ordered In0.25Ga0.25Al0.5Sb0.5As0.5 in Cm, [010] axis strained uniaxially by +3.6% by PET-MAD-S 1.6 (machine-learned potential) → energy relative to the unstrained cell 7.937 meV/atom, uniaxial stress, positive in tension 2.616 GPa
Hf1 La1 Nb1 O6 in P-31c, +1% biaxial strain parallel to (0001), zero out-of-plane strain by SevenNet-l3i5+D3(BJ) (machine-learned potential) → energy relative to the unstrained cell 3.470 meV/atom, mean in-plane stress, positive in tension 3.803 GPa